Calculated properties

crystal & space group & functional & result \\
\hline
orthorhombic Al1 Cu1 Pd3 & Cmcm & r²SCAN & average partial charge on palladium by Bader partitioning -0.70 e; average partial charge on copper by Bader partitioning 0.19 e; average partial charge on aluminum by Bader partitioning 1.92 e \\
monoclinic C₆H₆Br₂Cl₂CuN₄ & P2₁/c & r2SCAN+rVV10 & average partial charge on copper by Bader partitioning 1.10 e; average partial charge on carbon by Bader partitioning 0.31 e; average partial charge on nitrogen by Bader partitioning -0.81 e; average partial charge on hydrogen by Bader partitioning 0.28 e; average partial charge on bromine by Bader partitioning -0.04 e; average partial charge on chlorine by Bader partitioning -0.65 e \\
Y3Au7Ge4 & C2/m & r²SCAN & average partial charge on yttrium by Bader partitioning 1.81 e; average partial charge on gold by Bader partitioning -0.72 e; average partial charge on germanium by Bader partitioning -0.09 e \\
tetragonal Ge1 P1 Ta4 & P4/mcc & r²SCAN & average partial charge on tantalum by Bader partitioning 0.73 e; average partial charge on germanium by Bader partitioning -1.27 e; average partial charge on phosphorus by Bader partitioning -1.64 e \\
tetragonal Mo1 Nb6 V1 & I4/mmm & r²SCAN & average partial charge on niobium by Bader partitioning 0.09 e; average partial charge on vanadium by Bader partitioning 0.31 e; average partial charge on molybdenum by Bader partitioning -0.85 e \\
hexagonal P3 Pm1 Zn3 & P6₃/mmc & r²SCAN & average partial charge on promethium by Bader partitioning 1.72 e; average partial charge on zinc by Bader partitioning 0.66 e; average partial charge on phosphorus by Bader partitioning -1.24 e \\
triclinic C₁₂H₈AgAsF₆N₄S & P-1 & r2SCAN+rVV10 & average partial charge on fluorine by Bader partitioning -0.71 e \\
Nb2SiSe4 & P21/c & r2SCAN+rVV10 & average partial charge on niobium by Bader partitioning 1.31 e; average partial charge on silicon by Bader partitioning 0.41 e; average partial charge on selenium by Bader partitioning -0.76 e \\
Ni & P63/mmc & r²SCAN & average partial charge on nickel by Bader partitioning 0.00 e \\
rhombohedral ordered Ga₀.₂Al₀.₈ & R-3m & r²SCAN & average partial charge on gallium by Bader partitioning -0.46 e; average partial charge on aluminum by Bader partitioning 0.12 e \\
KCe2Cl6 & C2/c & r2SCAN+U & average partial charge on potassium by Bader partitioning 0.89 e; average partial charge on cerium by Bader partitioning 1.88 e; average partial charge on chlorine by Bader partitioning -0.78 e \\
orthorhombic Ca1 Cu1 Ge3 La1 & Fmmm & r²SCAN & average partial charge on calcium by Bader partitioning 1.41 e; average partial charge on lanthanum by Bader partitioning 1.47 e; average partial charge on copper by Bader partitioning -0.41 e; average partial charge on germanium by Bader partitioning -0.82 e \\
Ba2Ga3Sn & Pmm2 & r²SCAN & average partial charge on barium by Bader partitioning 1.24 e; average partial charge on gallium by Bader partitioning -0.55 e; average partial charge on tin by Bader partitioning -0.82 e \\
CdP4 & P21/c & r²SCAN & average partial charge on cadmium by Bader partitioning 0.76 e; average partial charge on phosphorus by Bader partitioning -0.19 e \\
Sc4CoAg & F-43m & r²SCAN & average partial charge on scandium by Bader partitioning 1.18 e; average partial charge on cobalt by Bader partitioning -2.75 e; average partial charge on silver by Bader partitioning -1.66 e \\
hexagonal B1 Ca1 Pt2 & P6₂22 & r²SCAN & average partial charge on calcium by Bader partitioning 1.44 e; average partial charge on platinum by Bader partitioning -0.87 e; average partial charge on boron by Bader partitioning 0.30 e \\
rhombohedral Pd3 Te2 & R32 & r²SCAN & average partial charge on palladium by Bader partitioning -0.14 e; average partial charge on tellurium by Bader partitioning 0.22 e \\
Tb2Ni12As7 & P-6 & r²SCAN & average partial charge on terbium by Bader partitioning 1.60 e; average partial charge on nickel by Bader partitioning 0.04 e; average partial charge on arsenic by Bader partitioning -0.52 e \\
Sr2Zn3Ga4Ge & P-4m2 & r²SCAN & average partial charge on strontium by Bader partitioning 1.37 e; average partial charge on zinc by Bader partitioning -0.28 e; average partial charge on gallium by Bader partitioning -0.33 e; average partial charge on germanium by Bader partitioning -0.57 e \\
monoclinic Ce1 N6 Pm2 Pr3 & C2/m & r²SCAN & average partial charge on cerium by Bader partitioning 1.92 e; average partial charge on praseodymium by Bader partitioning 1.78 e; average partial charge on promethium by Bader partitioning 1.81 e; average partial charge on nitrogen by Bader partitioning -1.81 e \\
Hf2NbZn2 & C2/m & r²SCAN & average partial charge on hafnium by Bader partitioning 0.90 e; average partial charge on niobium by Bader partitioning -0.33 e; average partial charge on zinc by Bader partitioning -0.73 e \\
tetragonal Cu2 Ge1 Ta1 & P4/mmm & r²SCAN & average partial charge on copper by Bader partitioning -0.26 e; average partial charge on tantalum by Bader partitioning 1.11 e; average partial charge on germanium by Bader partitioning -0.59 e \\
La2NSe & R-3m & r²SCAN & average partial charge on lanthanum by Bader partitioning 1.62 e; average partial charge on nitrogen by Bader partitioning -1.88 e; average partial charge on selenium by Bader partitioning -1.37 e \\
TiIr6Zn5 & Immm & r²SCAN & average partial charge on titanium by Bader partitioning 1.65 e; average partial charge on iridium by Bader partitioning -0.77 e; average partial charge on zinc by Bader partitioning 0.59 e \\
V8Ga3 & C2/m & r²SCAN & average partial charge on vanadium by Bader partitioning 0.33 e; average partial charge on gallium by Bader partitioning -0.89 e \\
tetragonal Ru2 Ti3 Zn1 & P4/mmm & r²SCAN & average partial charge on titanium by Bader partitioning 1.36 e; average partial charge on ruthenium by Bader partitioning -1.55 e; average partial charge on zinc by Bader partitioning -0.98 e \\
hexagonal Ru3 Th7 & P6₃mc & r²SCAN & average partial charge on thorium by Bader partitioning 0.81 e; average partial charge on ruthenium by Bader partitioning -1.90 e \\
cubic Ag4 Bi1 Sb1 & F-43m & r²SCAN & average partial charge on silver by Bader partitioning -0.07 e; average partial charge on bismuth by Bader partitioning 0.29 e; average partial charge on antimony by Bader partitioning 0.00 e \\
triclinic C₁₆H₂₈N₂O₅S & P1 & r2SCAN+rVV10 & average partial charge on carbon by Bader partitioning 0.33 e; average partial charge on hydrogen by Bader partitioning 0.05 e; average partial charge on oxygen by Bader partitioning -1.16 e; average partial charge on nitrogen by Bader partitioning -1.37 e; average partial charge on sulfur by Bader partitioning 1.75 e \\
orthorhombic Ga1 O1 Se1 Tl1 & Pca2₁ & r2SCAN+rVV10 & average partial charge on thallium by Bader partitioning 0.48 e; average partial charge on gallium by Bader partitioning 1.68 e; average partial charge on oxygen by Bader partitioning -1.32 e; average partial charge on selenium by Bader partitioning -0.84 e \\
A15 Ta & - & r²SCAN & average partial charge on tantalum by Bader partitioning 0.00 e \\
hexagonal Al1 Ce1 Pd1 & P-62m & r²SCAN & average partial charge on cerium by Bader partitioning 1.35 e; average partial charge on palladium by Bader partitioning -1.94 e; average partial charge on aluminum by Bader partitioning 0.60 e \\